First-principles data

[r²SCAN+rVV10] trigonal Mn2Li14O9 [No. 147], +3% (0001) biaxial strain: net magnetization = 0.40 μ_B/atom
[PET-OMat-S (machine-learned potential)] trigonal VInCaF6 [No. 149], +2% [0001] uniaxial strain: energy difference ΔE with respect to the unstrained lattice = 0.407 meV per atom, uniaxial stress (+ tensile, − compressive) = 0.356 GPa
[MGGAC] Rb2BaCd2Se4 [C2/m]: effective mass of electrons = 0.31 m0
[SevenNet-l3i5 (machine-learned potential)] monoclinic ordered In0.2Ga0.8As0.8Sb0.2 [No. 8] (remark: without LO-TO splitting): top zone-centre optical mode = 225 cm-1
[HSE06] rhombohedral V2Ti2C3 [No. 160], P = 12 GPa: calculated E_gap = 0.00 eV
[LDA] orthorhombic FeUS3 [No. 63], +1.6% [001] uniaxial strain: atomic volume = 15.5 Å³/atom
[MS2] RbBr3 [R-3m]: atomic volume = 53.0 Å³/atom
[rev-vdW-DF2] rhombohedral LaF2I [No. 166], +3% (0001) biaxial strain, out-of-plane dimension fixed: energy difference ΔE with respect to the unstrained lattice = 18.33 meV per atom, average in-plane stress (tensile positive) = 4.050 GPa
[mTASK] tetragonal NiCaN [No. 123]: calculated E_gap = 0.00 eV
[r2SCAN] triclinic CdKFBrCl [No. 1] (remark: doubtful): orientationally averaged effective hole mass (harmonic average) = 3.729 m0
[CAM-B3LYP] orthorhombic AlCaF5 [No. 71], cell parameters taken from CaCoF5: calculated E_gap = 12.06 eV
[PBEsol] Mn5Fe2Co3 [P4/mmm], +2% biaxial strain in the (100) plane, other dimensions held: mean nearest-neighbor separation = 2.446 Å, smallest first-neighbour distance of iron = 2.435 Å, maximum first-shell Fe–neighbour separation r_max = 2.443 Å
[HSE06] orthorhombic Sr2SO [No. 51]: calculated minimum direct energy gap = 2.350 eV
[PBEsol] tetragonal In2SiSTe2 [No. 107]: atomic volume = 27.3 Å³/atom
[PBEsol] tetragonal Al2GaFe5 [No. 139]: atomic volume = 11.2 Å³/atom
[HSE06+D3] monoclinic TiS3 [No. 11]: smallest first-neighbour distance of sulfur = 2.013 Å, maximum first-shell S–neighbour separation r_max = 2.631 Å
[PBEsol] cubic Ni3FeS4 [No. 215]: E_form = -0.50 eV per atom
[rev-vdW-DF2] monoclinic SnCaI4 [No. 12]: mean I-site bond distance (CN = 3) = 3.166 Å
[PET-MAD-S 1.6 (machine-learned potential)] rhombohedral ordered GaP0.4As0.2Sb0.4 [No. 160]: bulk elastic modulus = 61 GPa
[PBEsol] orthorhombic In2AlN2P [No. 44]: lowest zone-center optical phonon frequency (negative if imaginary) = 105.7 cm-1
[PBEsol] monoclinic ordered In2S0.5Te2.5 [No. 12]: density of states within about 0.2 eV of the Fermi energy = 0.422 states/eV per atom
[PBEsol] orthorhombic Ni6PdPt2Co3 [No. 25]: E_form = -0.01 eV per atom
[HSE06] monoclinic ordered K0.5Rb2.5CuBr2 [No. 12], cell parameters taken from KRb5Au2Br4 (remark: doubtful): orientationally averaged effective hole mass (harmonic average) = 1.661 m0
[LDA] rhombohedral AlAuS2 [No. 160]: E_form = -0.66 eV per atom